Calculated properties

| Compound | System | Functional | Remark | E_vac − E_CBM [eV] |
|---|---|---|---|---|
| ordered InTe₀.₅Se₀.₅ | nanosheet | hybrid DFT (HSE06) | doubtful | 4.24 |